Computed values

Q: What does GGA-PBEsol give for Ge on the Sb site in Al3As2Sb (P3m1) (1 in every 4 substituted)?
A: The calculated gap between filled and empty levels is 0.000 eV.

Task: estimate the rev-vdW-DF2 result for a neutral Mo vacancy (site 1 of 3) in WMo3Te8 (Pmm2) (24-atom cell).
Answer: calculated gap between filled and empty levels 0.000 eV

Q: What does GGA-PBEsol give for YSc2AlN4 (Pmmm)?
A: The calculated gap between filled and empty levels is 0.121 eV.

Task: estimate the HSE result for Br on the Se site (6-fold site) in a sheet of Sb4SSe2Te3 (1 in every 4 substituted).
Answer: calculated gap between filled and empty levels 0.000 eV

Q: What does GGA-PBE give for C on the N site (next to 4 In and 2 Sc) in Sc3InAlN5 (I4mm) (10% C substitution)?
A: The calculated gap between filled and empty levels is 0.000 eV.

Task: estimate the LAK result for Pb5Sn3Se8 (P2/m).
Answer: calculated gap between filled and empty levels 0.124 eV

Q: What does PW91 give for HfTiSn2S8 (C2/m)?
A: The calculated gap between filled and empty levels is 0.125 eV.

Task: estimate the HSE result for kesterite copper zinc tin sulfide (biaxially strained by -0.8% in the (001) plane).
Answer: calculated gap between filled and empty levels 1.344 eV